Simulation summary

Task: estimate the r2SCAN+rVV10 result for Ga₀.₇₅Sc₀.₂₅N (wurtzite), Gd content 8.33% of cation sites (σ = 0, single SQS configuration, Ga₃₂Sc₁₂Gd₄N₄₈).
Answer: Q_Bader(Ga), mean 1.64 e, Q_Bader(Gd), mean 1.88 e, Q_Bader(Sc), mean 1.89 e and Q_Bader(N), mean -1.72 e

Q: What does r2SCAN+rVV10 give for GaN with 4.17% cation-site B doping in the layered-hexagonal (h-BN-type) phase, layers held planar (in-plane lattice fixed to that of wurtzite (0001) at +2% biaxial strain, one Ga₄₆B₂N₄₈ special quasirandom structure)?
A: The Q_Bader(Ga), mean is 1.70 e, the Q_Bader(B), mean is 2.27 e and the Q_Bader(N), mean is -1.72 e.

Task: estimate the r2SCAN+rVV10 result for GaN (wurtzite), B content 6.25% of cation sites (σ = 0, single SQS configuration, Ga₄₅B₃N₄₈).
Answer: Q_Bader(Ga), mean 1.66 e, Q_Bader(B), mean 2.21 e and Q_Bader(N), mean -1.70 e

Task: estimate the r2SCAN+rVV10 result for GaN (wurtzite), In content 33.3% of cation sites ((0001) film, ε_xx = ε_yy = +3%, single SQS cell (Ga₃₂In₁₆N₄₈)).
Answer: Q_Bader(Ga), mean 1.64 e, Q_Bader(In), mean 1.56 e and Q_Bader(N), mean -1.61 e

Task: estimate the r2SCAN+rVV10 result for polar orthorhombic (Pca21) ZrO₂ with Ga on 6.25% of the cation sites and compensating vacancies on 1.56% of the O sites ((111) film, ε_xx = ε_yy = -1%, single SQS cell (Zr₃₀Ga₂O₆₃)) (remark: the polar phase is strongly distorted).
Answer: Q_Bader(Ga), mean 2.00 e, Q_Bader(Zr), mean 2.69 e and Q_Bader(O), mean -1.34 e

Q: What does r2SCAN+rVV10 give for zb-GaN:Sc with Sc on 4.17% of cation sites (σ = 0, single SQS configuration, Ga₄₆Sc₂N₄₈)?
A: The Q_Bader(Ga), mean is 1.65 e, the Q_Bader(Sc), mean is 1.89 e and the Q_Bader(N), mean is -1.66 e.

Task: estimate the r2SCAN+rVV10 result for calcium and silicon co-doped zinc blende GaN, 25 at.% Ca and 25 at.% Si on the cation sublattice (σ = 0, single SQS configuration, Ga₂₄Ca₁₂Si₁₂N₄₈).
Answer: Q_Bader(Ga), mean 1.61 e, Q_Bader(Si), mean 3.11 e, Q_Bader(Ca), mean 1.44 e and Q_Bader(N), mean -1.94 e

Task: estimate the r2SCAN+rVV10 result for GaN (wurtzite), Sc content 33.3% of cation sites (σ = 0, single SQS configuration, Ga₃₂Sc₁₆N₄₈).
Answer: Q_Bader(Ga), mean 1.64 e, Q_Bader(Sc), mean 1.89 e and Q_Bader(N), mean -1.73 e